DFT results

Task: estimate the DFT-r2SCAN result for CdHg4Te5(100) surface (Imm2) (6.9 Å thin film).
Answer: average nearest-neighbor distance ⟨dNN⟩ 2.793 angstrom, film thickness t from the outermost nuclear positions 5.045 angstrom and shortest interatomic distance 2.774 angstrom

Task: estimate the DFT-HSE06 result for CdZnS2(110) surface (Pmc21) (3.4 Å thin film).
Answer: average nearest-neighbor distance ⟨dNN⟩ 2.309 angstrom, film thickness t from the outermost nuclear positions 1.698 angstrom and shortest interatomic distance 2.259 angstrom

Q: What does DFT-PBEsol give for the (001) surface of BaAgSn (P213) (14.5 Å film)?
A: The average nearest-neighbor distance ⟨dNN⟩ is 2.893 angstrom, the film thickness t from the outermost nuclear positions is 12.56 angstrom and the shortest interatomic distance is 2.627 angstrom.

Q: What does DFT-PBEsol give for a (010) thin film of RbAg2Cl3 (thickness ≈ 8 Å, indices referred to the ordered cell, Au substituted for the outermost Ag)?
A: The average nearest-neighbor distance ⟨dNN⟩ is 2.631 angstrom, the thickness d from the bottommost to the topmost atom is 5.960 angstrom and the dNN between a substituted site and the rest of the film is 2.470 angstrom.